Simulation summary

According to PBEsol, a (1 0 0) slab of La5NS4 (I4/mmm) (8.1 Å slab) has a surface formation energy of 1.0 J m⁻².
At the HSE06 level, a neutral N interstitial in Mg8Rh2Au (P-1) (33-atom cell, from the pure elements) (remark: doubtful: it includes the strain energy of another functional's geometry) shows a ΔEf of -0.1 eV.